DFT results

cesium hexafluorotitanate (Cs2TiF6) in P-3m1, +0.75% biaxial strain parallel to (0001); DFT-PBEsol; cell parameter a: 6.197 Å; c: 4.962 Å; mass per unit volume: 4.304 g/cm3; ⟨d_NN⟩: 2.158 Å; minimum distance from Cs to its nearest neighbors: 3.136 Å; maximum first-shell Cs–neighbour separation r_max: 3.237 Å [experimental value: unstrained Cs2TiF6 (P-3m1): density = 4.1 g/cm³; unstrained Cs2TiF6 (hexagonal, P-3m1): a = 6.15, c = 4.96 Å (X-ray diffraction)]
rock-salt zirconium nitride, at 10 gigapascals; DFT-PBE; cell parameter a: 4.528 Å; mass per unit volume: 7.528 g/cm3; ⟨d_NN⟩: 2.264 Å; ⟨d⟩ from the Zr site to its 6 NNs: 2.264 Å [experimental value: ZrN (cubic, Fm-3m) at ambient pressure: a = 4.56 Å (298 K), density = 7.32 g/cm³ (293 K)]
Cd3 Hg1 Te4 in Pm, -3% [010] uniaxial strain; DFT-PBE; cell parameter a: 7.700 Å; unit cell dimension b: 4.534 Å; c: 8.180 Å; mass per unit volume: 6.096 g/cm3; ⟨d_NN⟩: 2.845 Å; minimum distance from Cd to its nearest neighbors: 2.840 Å
ScZrCo2In in Cmmm, at 5 GPa; DFT (LDA); cell parameter a: 9.597 Å; unit cell dimension b: 9.857 Å; c: 3.239 Å; mass per unit volume: 7.997 g/cm3; ⟨d_NN⟩: 2.523 Å; maximum first-shell Co–neighbour separation r_max: 2.755 Å